ScNiF5 in #15, neutral F(i), 28-site supercell | HSE03 (remark: not the ground state) | computed HOMO-LUMO gap: 0.044 eV | net spin magnetisation per cell: 9 μB | maximum atom-resolved spin moment: 2.282 μB
In4PAsSb2 in #156, Se(As), site fraction 1/4 | mBEEF | computed HOMO-LUMO gap: 0.000 eV
In5GaAs6 in #156 | MS1 | computed HOMO-LUMO gap: 0.000 eV
ordered In0.75Ga0.25As in #25, Pb(In) (site 2 of 2), site fraction 1/12 | HSE06 | computed HOMO-LUMO gap: 0.000 eV
InGa6P3Sb4 in #8, neutral Ga(P) (site 1 of 3), 42-site supercell | optB88-vdW | computed HOMO-LUMO gap: 0.000 eV
ZrRuIrAl in #216, Pd(Ru), site fraction 1/8 | WC | computed HOMO-LUMO gap: 0.000 eV
ordered In0.25Ga0.75As in #25 | LDA | computed HOMO-LUMO gap: 0.052 eV
Ag2In2SeTe3 in C2, I substituting for Te (site 1 of 2), 1 in 12 | BEEF-vdW | computed HOMO-LUMO gap: 0.000 eV
In4Ga2AsSb5 in #156, Hg(In) (site 2 of 4), site fraction 1/12 | PBEsol | computed HOMO-LUMO gap: 0.000 eV
MgVO3 in Cmcm, Mo substituting for Mg, 16.7% Mo | DD-r2SCANH | computed HOMO-LUMO gap: 2.045 eV | net spin magnetisation per cell: 8 μB | maximum atom-resolved spin moment: 2.042 μB
Ag2CdGeTe4 in I-4 | B1WC | computed HOMO-LUMO gap: 0.734 eV
InGa6Sb7 in P1, neutral Sb vacancy (site 4 of 4), 28-atom cell | HSE06 | computed HOMO-LUMO gap: 0.000 eV
Nb2CuAl3 in R-3m, Si substituting for Al, 1 in 12 | HSE06 | computed HOMO-LUMO gap: 0.000 eV
In5Al2P5Sb2 in R3m, As substituting for P (site 3 of 5), 6.67% As | r2SCAN | computed HOMO-LUMO gap: 0.000 eV
B4P2AsSb in P-4m2, neutral P vacancy, 32-atom cell | LDA | computed HOMO-LUMO gap: 0.000 eV
CuHg2GaSe4 in I-42m, neutral Se vacancy, 32-atom cell | PBEsol | computed HOMO-LUMO gap: 0.117 eV
In8PAs3Sb4 in #6, neutral V(Sb) (site 4 of 4), 32-site supercell | r2SCAN+D3(BJ)-ATM | computed HOMO-LUMO gap: 0.000 eV
Cd3Zn3S4Te2 in P3m1, Sb substituting for Te (site 2 of 2), 1 in 8 | optB88-vdW (remark: doubtful: the moment doesn't fit the electron count, so bands are partly filled on this k-mesh) | computed HOMO-LUMO gap: 0.000 eV
CdZn5O6 in #8, N(O) (site 5 of 6), 8.33% N-doped | TPSSh (remark: doubtful: the run may have ended in a false, metastable or unconverged electronic or spin state) | computed HOMO-LUMO gap: 0.000 eV
Cd4HgS3Se2 in #8, Cu(Cd) (next to 4 Se), site fraction 1/12 | PBEsol (remark: doubtful: the moment doesn't fit the electron count, so bands are partly filled on this k-mesh) | computed HOMO-LUMO gap: 0.000 eV
Pb7S3Se3Te in #8, Sn(Pb) (site 2 of 7), site fraction 1/21 | PBEsol | computed HOMO-LUMO gap: 0.194 eV
Mg2SiO4 in #164, Mn(Si), site fraction 1/6 | PBEsol | computed HOMO-LUMO gap: 0.628 eV
HfZrZn2 in P4/mmm, neutral C interstitial, 32-atom cell | TM | computed HOMO-LUMO gap: 0.000 eV
rhombohedral graphite (C) in #166, P(C), site fraction 1/64 | HSE06 | computed HOMO-LUMO gap: 0.000 eV | net spin magnetisation per cell: 1 μB | maximum atom-resolved spin moment: 0.122 μB
double perovskite Sr2AlTaO6 in Fm-3m, In substituting for Al, 1 in 4 | HSE06 | computed HOMO-LUMO gap: 5.269 eV
4H-Ge in P63/mmc, Li substituting for Ge (site 2 of 2), 12.5% Li | WC | computed HOMO-LUMO gap: 0.000 eV
ordered Ga0.875Al0.125Sb in #160, neutral Al(Sb) (site 3 of 8), 48-site supercell | PBEsol | computed HOMO-LUMO gap: 0.000 eV
stannite Cu2ZnGeTe4 | HSE06 | computed HOMO-LUMO gap: 0.393 eV
SnGe7SeTe7 in #1, In(Ge) (site 4 of 7), site fraction 1/14 | HSE06 | computed HOMO-LUMO gap: 0.000 eV
Bi2STeCl2 in #156, O(Cl) (site 1 of 2), site fraction 1/8 | HSE06+D3(BJ) | computed HOMO-LUMO gap: 0.000 eV
Ga8Te4SeS3 in #6, Bi(Te) (site 4 of 4), site fraction 1/8 | HSE06+D3(BJ) | computed HOMO-LUMO gap: 0.000 eV
Al5P3As2 in C2, neutral P vacancy (site 1 of 2), 30-atom cell | DD-r2SCANH | computed HOMO-LUMO gap: 1.041 eV | net spin magnetisation per cell: 0.999 μB | maximum atom-resolved spin moment: 0.068 μB